HfRu5Cu2 (P3) | DFT (r2SCAN) | atomic volume 14.1 Å^3/atom
TiTa2Co9 (P4/mmm), (001) surface | DFT (r2SCAN) | γ_surf 2.54 J/m2
ZnAg₂I₄ (I-4), (102)-oriented surface | DFT (r2SCAN) | γ_surf 0.16 J/m2
AuCuNiSe (P2₁/m) | r2SCAN+rVV10 | total magnetic moment per atom 0.00 μ_B/atom